Simulation summary

formula	symmetry	functional	result
RbKMgF4	I4mm	PBE0	theoretical E_gap 9.29 eV
KLiBeF4	P31c, #159	r²SCAN	atomic volume 13.4 A^3/atom